First-principles data

gaseous SiI3, name: triiodosilyl radical by binary-encounter-Bethe (BEB) theory on Hartree-Fock orbitals with an ωB97M-V threshold (remark: not checked against measurements) -> total cross section for ionization by electron impact at 50 eV 18.5 Å², total cross section for ionization by electron impact at 70 eV 18.1 Å², total cross section for ionization by electron impact at 100 eV 16.4 Å², total cross section for ionization by electron impact at 200 eV 11.8 Å², total cross section for ionization by electron impact at 500 eV 6.42 Å², total cross section for ionization by electron impact at 1000 eV 3.77 Å²
CH2C(CH2)N adsorbed on Si-terminated NiSi2(111) by rev-vdW-DF2 (remark: this method missed its lab check) -> ΔE_form with CH₄, NH₃ and H₂ gases as the energy reference 2.84 eV
gas-phase reaction Al(C2H5)2(hfac) → AlH(C2H5)(hfac) + C2H4, hfac: hexafluoroacetylacetonate by r2SCAN-D4//PBE0-D3(BJ) (remark: the same calculation in ωB97M-V missed its lab check on main-group barriers) -> activation enthalpy ΔH‡ at 298 K, one step 197.2 kJ mol⁻¹
amorphous InGaZnO₄ cooled from the melt at 270 K/ps, O atom (bonded to 1 In, 1 Ga and 2 Zn; 3.45 Å from the defect) at interstitial H (charge +1; as a hydroxyl; nearest metals Ga at 2.3 Å, Ga at 2.7 Å, Zn at 2.7 Å, In at 2.8 Å and Zn at 3.0 Å) by DFT (r2SCAN) (remark: not checked against measurements; a learned potential made the glass; without the cell's charged background, about 0.2 eV higher per unit of positive charge; with the core hole its sign may differ) -> O 1s binding energy shift in the initial-state approximation, relative to the O mean in the pristine film 0.01 eV, initial-state contribution to the O 1s binding energy shift, referenced to the same atom with no defect present 0.06 eV
(101̄0) surface of AlN with one NH₂ group on each outermost aluminum atom and one hydrogen atom on each outermost nitrogen atom, reaction N-AlMe(OiPr)* + NH2 → N-Al(OiPr)(CH2)* + NH3 (hydrogen abstraction by a radical; following N-H* + AlMe2(OiPr) → N-AlMe(OiPr)* + CH4; the grafted Al is bonded to one N and one NH2 of the surface), 0.93 nm² cell by r2SCAN+rVV10 -> vibrational zero-point contribution to the energy barrier from the adsorbed state -0.06 eV, zero-point vibrational energy (ZPVE) correction to the transition state energy with respect to the isolated reactants -0.02 eV, ZPE contribution to ΔE_rxn (separated products relative to separated reactants) 0.06 eV
surface decomposition of CH₃NCH₂* to CH₂NCH₂* + H* on the Si termination of tetragonal-phase MoSi₂(112) by harmonic transition-state theory on r2SCAN+rVV10//rev-vdW-DF2 (remark: the same calculation in rev-vdW-DF2 missed its lab check on barriers) -> log10 of the forward rate constant in s⁻¹ at 200 °C 5.8, log10 of the forward rate constant in s⁻¹ at 300 °C 7.0, log10 of the forward rate constant in s⁻¹ at 400 °C 7.9, lg(k_rev/s⁻¹) at 300 °C, site-normalised, unit coverages 2.2, log10 of the reactive sticking coefficient at 300 °C 0.0
short-circuited Ir/o-Hf₀.₅Zr₀.₅O₂/Ir heterostructure (polar Pca2_1 phase, all layers (001)-oriented), 8 cation planes thick, ordered alloy, fcc Ir strained to fit the film, abrupt single-domain model, polarization counted from cubic fluorite by r2SCAN+rVV10 (remark: not checked against measurements; the electrode is strained by up to 7.4%; an electrode reconstructed) -> E⊥ in the film (normal to the film plane, negative if opposing P) 2.7 MV/cm
ZnSe, hafnium substituting for zinc (Hf_Zn), with the pure elements as reservoirs by hybrid DFT (HSE06) (remark: a hybrid suits this metal reservoir poorly; not checked against measurements) -> formation energy ΔEf with the Fermi level at the center of the bandgap 0.19 eV, q minimizing the formation energy E_f(q) at EF = Eg/2 above the VBM 2 e, defect formation energy at the valence band maximum (q = +2) -2.23 eV, defect formation energy at the valence band maximum (q = +1) -0.47 eV
monoclinic HfO2 (P21/c), Mo on Hf's site, charge +2, no free-carrier scattering, 1e20 defects/cm³ by PBEsol (partly with r2SCAN force constants) + T-matrix and Boltzmann transport (remark: the same calculation in r2SCAN missed its lab check on dopants that give free carriers; the defect's scattering is probably a little low; the host's anharmonic force constants fit less well than usual) -> average phonon-defect relaxation rate 1/τ at 1.5 THz, force-constant change only 1.4 ns⁻¹, average phonon-defect relaxation rate 1/τ at 2 THz, force-constant change only 6.0 ns⁻¹, average phonon-defect relaxation rate 1/τ at 3 THz, force-constant change only 32 ns⁻¹, average phonon-defect relaxation rate 1/τ at 4 THz, force-constant change only 44 ns⁻¹, average phonon-defect relaxation rate 1/τ at 6 THz, force-constant change only 63 ns⁻¹, average phonon-defect relaxation rate 1/τ at 8 THz, force-constant change only 82 ns⁻¹
a-InGaZnO (In:Ga:Zn = 1:2:1), Zn atom (bonded to 5 O; to 4 O without the defect; 3.62 Å from the defect) at an O vacancy holding two H (charge 0; as two H on metals; the missing O was bonded to 1 In, 2 Ga and 1 Zn; nearest metals Ga at 1.8 Å, Ga at 2.1 Å, In at 2.1 Å, Zn at 2.6 Å and Zn at 3.6 Å) by HSE06 on r2SCAN geometries (remark: such values missed their lab check; a learned potential made the glass; the sign means little, as η is near 1) -> electric quadrupole interaction constant C_Q(⁶⁷Zn) -23.1 MHz
free pair of neutral calcium and cesium atoms, lowest electronic state found, spin-unrestricted by scalar-relativistic ωB97M-V (remark: unlike r2SCAN's) -> number of spin-up minus spin-down electrons with the atoms 0.3 Å apart 3, number of spin-up minus spin-down electrons with the atoms 1 Å apart 1, number of spin-up minus spin-down electrons with the atoms 1.4 Å apart 1
Si-substituted ZrO₂ with the tetragonal P42/nmc structure and an Si cation fraction of 6.25%, clamped to the polar phase's (001) plane at -3% biaxial strain, in its own lowest orientation, one quasi-random Zr30Si2O64 cell by HSE06 on r2SCAN+rVV10 geometries (remark: not checked against measurements; the tetragonal cell is distorted, and is tetragonal only on average) -> computed VBM–CBM gap (counting any defect levels) 5.69 eV
Al₃Sc(111)/C/Al₃Sc(111) contact (L1_2 leads, 3.5 C atoms/nm²), listed from the bottom up, close-packed rows parallel, the two leads aligned by DFT (r2SCAN) (remark: an idealized interface; a lower structure may exist) -> q_Bader(C), interlayer average -3.24 e, shortest carbon-aluminum distance 2.01 Å, shortest carbon-scandium distance 2.17 Å
α-quartz SiO₂ (P3₂21, trigonal), niobium substituting for silicon (Nb_Si), net spin 2 μB at charge -1 and 1 μB at charge -2 by DD-r2SCAN (remark: one vibration describes it poorly; the carrier changes its orbital on the way; from an extrapolated curve; such barriers missed their lab check, and real ones can be far lower) -> classical barrier to electron trapping by the defect in charge state -1, from configuration-coordinate curves 2.46 eV, Marcus barrier height for electron trapping at the defect with charge -1 0.56 eV, non-radiative hole-capture barrier by Marcus theory, starting from charge state -2 1.79 eV
bare (100)-oriented germanium surface with asymmetric dimers in a primitive (2×2) pattern, F atom (bonded to Ge of the surface; F-surface Ge 1.76 Å) of reacted XeF2 (split into Xe (with no bond to the surface) and 2 × F (on Ge)), coverage 0.78 per nm² by r2SCAN ΔSCF on r2SCAN+rVV10 geometries (remark: its lab check passed, but had no case like this; other products may be lower) -> fluorine 1s ionisation energy referred to the adsorbate-free surface's vacuum level after calibration against a single measured line 688.93 eV
bromellite (BeO), antimony substituting for beryllium (Sb_Be) by hybrid DFT (HSE06) -> shortest Sb–O bond length, q = +3 1.86 Å, Sb off-site displacement, q = +3 0.22 Å, shortest Sb–O bond length, q = +2 1.94 Å, Sb off-site displacement, q = +2 0.04 Å, shortest Sb–O bond length, q = +1 2.03 Å, Sb off-site displacement, q = +1 0.04 Å
HfZrO4 (Cmmm), In on Zr's site by DD-RSH-CAM (remark: a lower state may be missing; this method missed its lab check) -> trap level Et − Ev (0/-) 1.40 eV, trap depth Ec − Et (0/-) 5.05 eV
gaseous FeBr(CO)⁻, triplet, anion of: bromo(carbonyl)iron by ωB97X-D3(BJ) -> zero-point energy correction 0.237 eV, lowest harmonic vibrational wavenumber 75 cm⁻¹, highest harmonic frequency 1913 cm⁻¹
zinc-blende SiGe (F-43m), Ta on Si's site, an ordered alloy, net spin 1 μB at charge 0 and 2 μB at charge -1 by hybrid DFT (HSE06) -> mass-weighted atomic displacement between the relaxed 0 and -1 charge states 0.83 amu^½ Å, largest single-atom relaxation between charge states 0 and -1 0.03 Å
antipolar orthorhombic Hf₀.₅Zr₀.₅O₂ (Pbca) with 6.25 cat.% Y, 6.25 cat.% Sc and charge-compensating oxygen vacancies (3.12% of O sites), stress-free, one quasi-random Hf14Zr14Y2Sc2O62 cell by r2SCAN+rVV10 -> ECN(Y) 6.7, mean interatomic distance from Y to its bonded neighbors 2.281 Å, ECN(Hf) 6.6, mean interatomic distance from Hf to its bonded neighbors 2.126 Å, ECN(Zr) 6.7, mean interatomic distance from Zr to its bonded neighbors 2.142 Å
second transition state in the aqueous cleavage of the Ge-S bond of Ge(OH)3-SGeH3 (a cluster model of sulfur-passivated germanium) by HF, 3 further explicit waters, etchant at 1 mol/L, associative path; at this point: Ge-S breaks and 2 H transfers by B3LYP-D4/C-PCM -> Ge–S distance to the leaving group 2.515 Å, magnitude of the unstable-mode frequency 735 cm⁻¹
amorphous In-Ga mixed oxide with a molar In-to-Ga ratio of 1:1, O atom (bonded to 3 In; 3.11 Å from the defect) at an O vacancy holding one H (charge -1; as H on metal; the missing O was bonded to 2 In and 1 Ga; nearest metals In at 1.8 Å, In at 2.1 Å, Ga at 2.1 Å, In at 3.7 Å and Ga at 3.7 Å) by DFT (r2SCAN) (remark: not checked against measurements; a learned potential made the glass; metals trap two of the electrons, and in HSE06 such forms are almost never as stable as charge +1; without the cell's charged background, about 0.2 eV higher per unit of positive charge; with the core hole its sign may differ) -> O 1s binding energy shift in the initial-state approximation, relative to the O mean in the pristine film -0.01 eV, initial-state contribution to the O 1s binding energy shift, referenced to the same atom with no defect present -0.04 eV
sapphire (Al₂O₃), vacancy–gallium complex (V_Al–Ga_Al), charge -3, atom: O with 3 Al at 1.76 to 1.85 Å, 2.1 Å from the defect by PBEsol ΔSCF on r2SCAN geometries (remark: such values missed their lab check) -> O 1s core-level shift relative to the perfect crystal -1.97 eV
a-InGaZnO (In:Ga:Zn = 3:2:1), In atom (bonded to 4 O; to 5 O without the defect; 2.62 Å from the defect) at an O vacancy holding two H (charge +2; as one H on metal and a hydroxyl; the missing O was bonded to 2 In and 1 Zn; nearest metals In at 1.9 Å, Zn at 2.3 Å, In at 2.6 Å, Ga at 2.9 Å and Ga at 3.3 Å) by LAK on r2SCAN geometries (remark: such values missed their lab check, which had only other elements; a learned potential made the glass) -> indium-115 quadrupolar coupling C_Q 202 MHz
the reaction SiH4* → SiH3* + H* on Ru(0001) precovered with 7.9 O per nm², 1.02 nm² cell by rev-vdW-DF2 (remark: not checked against measurements; it may split as it lands) -> reaction energy E_rxn, non-interacting separate adsorbates -0.08 eV
gaseous MoH2F4, name: tetrafluorodihydridomolybdenum by ωB97M-V//ωB97X-D3(BJ) -> F 2p character of the vertically ionized orbital 36 %, Mo 4d character of the vertically ionized orbital 32 %, H 1s character of the vertically ionized orbital 28 %, root-mean-square (RMS) radius of the orbital from which the electron is removed in vertical ionization 1.6 Å
Σ11 (7 7 10)/(1 1 14)[1-10] asymmetric tilt grain boundary in bcc Mo by DFT (r2SCAN) (remark: not checked against measurements) -> work of separation per unit area 4.53 J/m2
interstitial Ru in amorphous Ta₂O₅, charge 0, mean over cells' lowest sites by r2SCAN+rVV10 on r2SCAN geometries (remark: not checked against measurements; a learned potential made the glass) -> insertion energy relative to bulk Ru 2.38 eV, formation energy with μ_Ru set to the energy of an isolated Ru atom -4.29 eV
amorphous In-Zn oxide (In:Zn = 1:1), O atom (bonded to 1 In and 3 Zn; 3.94 Å from the defect) at an O vacancy holding two H (charge 0; as two H on metals; the missing O was bonded to 4 In; nearest metals In at 2.1 Å, In at 2.2 Å, In at 2.2 Å, In at 2.3 Å and Zn at 3.5 Å) by HSE06 on r2SCAN geometries (remark: such values missed their lab check; a learned potential made the glass) -> ¹⁷O C_Q 1.17 MHz
borophosphosilicate glass (Si₂₈B₆P₄O₇₅, B:P:Si = 3:2:14), one Ne atom, at one cell's lowest site, centred 3.05 Å from the nearest atom of the undisturbed glass, closest contact Ne to O 3.05 Å by r2SCAN on r2SCAN+rVV10 geometries (remark: not checked against measurements; the glass is a bond-switching model) -> solution energy E_sol (gas-phase reference, negative = bound) -0.08 eV
gas-phase dissociative electron attachment e⁻ + MgEt(OH) → Mg(OH)⁻ + C2H5 by PBE0-D3(BJ)//ωB97X-D3(BJ) (remark: not checked against measurements) -> thermochemical threshold at 0 K 1.14 eV
ScF3(100) at its fivefold site, reaction Sc* + 3 F* + HBr(g) → Sc vacancy + ScF2Br(g) + HF(g) at a top Sc atom (originally bonded to 5 F), 1.62 nm² cell by RPBE//r2SCAN+rVV10 (remark: r2SCAN+rVV10 missed its lab check on which materials etch; the vacancy's form may be peculiar to r2SCAN+rVV10) -> energy change of the overall reaction per etched atom 4.74 eV